With transition-state theory on rev-vdW-DF2//r²SCAN+rVV10, we obtain for the reaction [C6H5S]* + HfCl4 → Cl* + [C6H5S]HfCl3 at a full inhibitor layer of benzenethiol (bound by PhSH + OH* → C6H5S* + H2O; 4.2 per nm²) on amorphous HfO2 with 6.7 OH per nm² (1.19 nm² cell, gas at 10 Pa) (remark: not checked against measurements; in the adsorbed product the ligand only bridges to the surface; one patch of a glass that a learned potential made; other bonds change too; with estimated vibrations) a log10(k_−1/s⁻¹) for the reverse step at 250 °C of 4.2.
Calculations on the cleavage of the Si–Si bond in the Si cluster model Si(SiH3)2(OH)-SiH3 by NH3 in water (adduct-free direct pathway, 1 M etchant, 3 added explicit waters) with LC-ωPBE-D3(BJ)/SMD//B3LYP-D4 (remark: this method missed its lab check) yield a Gibbs free energy barrier at 25 °C (largest rise from the reactants or any preceding minimum) of 132.3 kJ mol⁻¹ and a log10 of the Eyring rate constant per bond (s⁻¹) at 25 °C and 1 M etchant of -10.4.
Calculations on In-Nb co-doped m-HfO2 (P21/c), 3.12 cat% In and 3.12 cat% Nb (unstressed, disorder represented by a single Hf30InNbO64 quasirandom cell) with PBEsol (remark: not checked against measurements) yield a one third of the trace of the optical dielectric tensor of 5.02.
With RPBE at r²SCAN's lattice, we obtain for a N_Si-C_Si pair in Si (charge 0, C3v symmetry, local vibrational mode: the highest of 2, 2-fold degenerate) a vibrational wavenumber in the harmonic approximation using a cell with 64 sites and a single k point of 741 1/cm.
With transition-state theory on r²SCAN+rVV10, we obtain for the reaction Mo(NtBu)2(NMe2)2 → Mo(NtBu)2(NMe2)* + NMe2* (Mo(NtBu)2(NMe2)2 = bis(tert-butylimido)bis(dimethylamido)molybdenum) at a full inhibitor layer of acetic acid (bound by AcOH → C2H3O2* + ½ H2; 7.4 per nm²) on W (110), bare (1.48 nm² supercell, gas pressure 10 Pa) (remark: not checked against measurements; from a constrained structure, not a true saddle; the inhibitors move aside, over an unknown barrier; with estimated vibrations) an Arrhenius activation energy of the reaction from the adsorbed state at 250 °C of 7.14 eV, a lg(A/s⁻¹) for the forward reaction of the adsorbed reactant, T = 250 °C of 9.3, a log10[k(250 °C)/s⁻¹] for the adsorbed precursor state reacting of -59.5 and a log10 of the fraction of impinging molecules that react at 250 °C of -73.7.
Calculations on Fe on Hf's site in HfZrO4 (Pc) (polar orthorhombic phase, Hf and Zr in alternate (001) planes, charge 0, spin 3, about C1 symmetry, nucleus: Zr with 7 O at 2.02 to 2.29 Å, 3.69 Å from the atom with the most spin) with r²SCAN on HSE06 geometries (remark: a lower, rearranged state exists) yield an atomic spin population (Voronoi partitioning) of 0.009 electrons.
With CCSD(T)//ωB97X-D3(BJ), we obtain for gaseous SnH3F (name: fluorotrihydridotin) (remark: not checked against measurements) an ionisation energy (vertical) of 12.04 eV, an adiabatic IP (cation undergoes rearrangement) of 9.17 eV, an adiabatic electron affinity EA_ad of 0.15 eV and a VDE of the anion of 1.78 eV.
With r²SCAN ΔSCF on HSE06 geometries, we obtain for a C atom (bonded to 4 Si at 1.85 to 1.89 Å; 0.7 Å into the 4H-SiC from the interface at the C face (000-1) of 4H-SiC) in a stack of polar-face SiO2/4H-SiC interface model 2 (remark: atoms' shifts narrowly missed their lab check; one small model of the interface) a C 1s binding energy shift relative to the average inside the 4H-SiC of 0.31 eV.
Calculations on the reaction N(surface) + 3/2 F2(g) → 3 F(surface) + 1/2 N2(g) on F-substituted β-Si3N4(10-10) (1.5 N nm⁻² removed from the bare surface, 3 F added per N removed) (A = 1.32 nm² per surface cell) with HSE06//r²SCAN+rVV10 (remark: not checked against measurements; a rebuilt layer, which a real surface needn't reach) yield a cumulative average reaction energy up to this coverage, starting from zero of -15.15 eV.
With scalar-relativistic r²SCAN, we obtain for a single gas-phase pair of neutral Cr and Ni atoms (lowest-lying electronic state obtained) a highest occupied molecular orbital energy at a separation of 2 Å of -3.55 eV.
Calculations on the gas-phase protolysis Co(acac)2 + HCOOH → Co(HCOO)(acac) + Hacac (Hacac: acetylacetone (enol), acac: acetylacetonate) with transition-state theory with Eckart tunneling on PW6B95-D3(BJ)//ωB97X-D3(BJ) (remark: the same calculation in ωB97M-V missed its lab check on rates; overstated, as the saddle lies below the reactants) yield a log10 k_HPL at 100 °C (k in cm³/molecule/s) of -14.1, a log10 k_HPL at 200 °C (k in cm³/molecule/s) of -14.1, a log10 k_HPL at 300 °C (k in cm³/molecule/s) of -14.1 and a log10 k_HPL at 400 °C (k in cm³/molecule/s) of -14.2.
Calculations on layered hexagonal phase of GaN with a boron cation fraction of 4.17%, constrained to stay flat (epitaxially strained to the (0001) plane of the wurtzite phase at +1% biaxial strain, single Ga46B2N48 SQS) with HSE06 on r²SCAN+rVV10 geometries (remark: not checked against measurements) yield a highest occupied eigenvalue with the wurtzite film's set to zero (anion alignment) of 0.12 eV and a ΔE_c (conduction-band edge minus that of the wurtzite film, anion-referenced) of 0.12 eV.
Calculations on interstitial F in Pd2Si (P-62m) (under 1 bar each of HF and H2, if no compound forms) with r²SCAN+rVV10 on rescaled r²SCAN geometries (remark: not checked against measurements) yield a log10 of the fluorine solubility (atoms per host atom) at 100 °C of -24.7, a log10 of the fluorine solubility (atoms per host atom) at 400 °C of -15.8 and a log10 of the fluorine solubility (atoms per host atom) at 800 °C of -11.5.
Calculations on AlMe2Cl adsorbed on hydroxylated wurtzite ZnO(10-10), with 3.0 terminal OH, 3.0 bridging OH and 3.0 H2O per nm² (coverage 0.75 × 10¹⁴ cm⁻², molecular state) with RPA+rSE@PBEsol//r²SCAN+rVV10 (remark: not checked against measurements; counts from the monomer, though the vapour can be largely dimers; a bond of the surface opens) yield an adsorption energy E_ads (negative = exothermic) of -1.92 eV.
With transition-state theory on r²SCAN+rVV10 (no better than guessing on published processes), we obtain for the initial uptake of HfCl4 with no inhibitor on bare NiSi(010), in the setting Pnma, whose b is the shortest axis versus amorphous SiO2 with 4.1 OH per nm² (precursor at 10 Pa) (remark: this method missed its lab check on sticking probabilities; first steps on ideal surfaces, not a film's selectivity; one patch of a glass that a learned potential made; the slab has a lower form; this approach missed its lab check on selectivity; uptake on NiSi(010) may be too high) a log₁₀ of the uptake selectivity ratio, NiSi(010) over SiO2, at 150 °C of 0.0 and a log₁₀ of the uptake selectivity ratio, NiSi(010) over SiO2, at 250 °C of 0.0.
With r²SCAN+rVV10, we obtain for 2-atom Pt cluster on the Cu(111) surface (best structure from the search, no reaction with the substrate) (remark: this method missed its lab check) an energy per atom to break the cluster up completely into isolated adatoms on the surface of 0.25 eV, an energy required to detach a single atom from the cluster onto the bare surface as an isolated adatom of 0.50 eV, a formation energy per atom relative to the bulk metal of 1.13 eV and a per-atom atomization energy of the supported cluster, to free atoms and the bare surface of 4.98 eV.